| Compound | Case | Theory | Remark | C_Q (e²qQ/h) of ⁷¹Ga [MHz] |
|---|---|---|---|---|
| amorphous In-Ga-O with In:Ga = 1:2 | Ga atom (bonded to 4 O at 1.85 to 1.88 Å), pristine structure from quench run 8 | LAK on r2SCAN geometries | such values missed their lab check; a learned potential made the glass | 12.4 |